Task: estimate the transition-state theory on optB88-vdW//r²SCAN+rVV10 result for tricarbonyl(trimethylenemethane)ruthenium adsorbed on a full inhibitor layer of butanal (bound by butanal → C4H7O* + ½ H2; 4.0 per nm²) on clean W(110) (10 Pa gas pressure, 1.48 nm² cell) (remark: not checked against measurements; with estimated vibrations).
Answer: lg θ_eq for molecular adsorption at 250 °C, with no reactions considered -9.3

Task: estimate the transition-state theory on rev-vdW-DF2//r²SCAN+rVV10 result for (2,4-dimethylpentadienyl)(ethylcyclopentadienyl)ruthenium adsorbed on amorphous SiO₂ with 4.1 OH per 100 Å² of surface (10 Pa gas pressure, 1.45 nm² cell) (remark: not checked against measurements; one patch of a glass that a learned potential made; the slab has a lower form).
Answer: lg θ_eq for molecular adsorption at 250 °C, with no reactions considered -4.5

Task: estimate the transition-state theory on rev-vdW-DF2//r²SCAN+rVV10 result for methanethiol adsorbed on clean Cu(111) (10 Pa gas pressure, 0.88 nm² cell) (remark: this method missed its lab check on desorption).
Answer: lg θ_eq for molecular adsorption at 250 °C, with no reactions considered -5.8

Q: What does transition-state theory on optB88-vdW//r²SCAN+rVV10 give for Mo(CO)6 adsorbed on a full inhibitor layer of trimethoxy(phenyl)silane (bound by SiPh(OMe)3 → SiC9H13O3* + ½ H2; 1.3 per nm²) on clean Mo(110) (10 Pa gas pressure, 1.54 nm² cell) (remark: not checked against measurements; with estimated vibrations)?
A: The lg θ_eq for molecular adsorption at 250 °C, with no reactions considered is -7.0.

Task: estimate the transition-state theory on ωB97M-V//r²SCAN+rVV10 result for HfCl4 adsorbed on a full inhibitor layer of pivalic acid (bound by tBuCOOH + NH2* → C5H9O2* + NH3; 3.4 per nm²), less one molecule per cell, on amorphous Si3N4 with 4.3 NH2 and 4.3 NH per nm² (1.16 nm² cell, gas at 10 Pa) (remark: not checked against measurements; one patch of a glass that a learned potential made; the slab has a lower form; with estimated vibrations).
Answer: lg θ_eq for molecular adsorption at 250 °C, with no reactions considered 0.0

Q: What does transition-state theory on rev-vdW-DF2//r²SCAN+rVV10 give for MoOCl4 adsorbed on a full inhibitor layer of acetic acid (bound by AcOH → C2H3O2* + ½ H2; 5.6 per nm²), less one molecule per cell, on TiN (100), bare (10 Pa gas pressure, 1.78 nm² cell) (remark: not checked against measurements; with estimated vibrations)?
A: The lg θ_eq for molecular adsorption at 400 °C, with no reactions considered is 0.0.

Q: What does transition-state theory on HSE06-D3(BJ)//r²SCAN+rVV10 give for bis(cyclopentadienyl)dihydridomolybdenum adsorbed on amorphous Al2O3 with 7.2 OH per nm² (1.11 nm² cell, gas at 10 Pa) (remark: not checked against measurements; one patch of a glass that a learned potential made; the slab has a lower form)?
A: The lg θ_eq for molecular adsorption at 250 °C, with no reactions considered is -2.5.

Task: estimate the transition-state theory on r²SCAN+rVV10 result for (2,4-dimethylpentadienyl)(ethylcyclopentadienyl)ruthenium adsorbed on a full inhibitor layer of aniline (bound by aniline → C6H6N* + ½ H2; 1.9 per nm²) on clean Ru(0001) (10 Pa gas pressure, 1.57 nm² cell) (remark: not checked against measurements; with estimated vibrations).
Answer: lg θ_eq for molecular adsorption at 250 °C, with no reactions considered -5.4

Task: estimate the transition-state theory on HSE06-D3(BJ)//r²SCAN+rVV10 result for (cyclopentadienyl)tris(dimethylamido)hafnium adsorbed on a full inhibitor layer of pivalic acid (bound by tBuCOOH + OH* → C5H9O2* + H2O; 3.3 per nm²) on amorphous HfO₂ with 6.7 OH per 100 Å² of surface (10 Pa gas pressure, 1.19 nm² cell) (remark: not checked against measurements; one patch of a glass that a learned potential made; with estimated vibrations).
Answer: lg θ_eq for molecular adsorption at 250 °C, with no reactions considered -9.5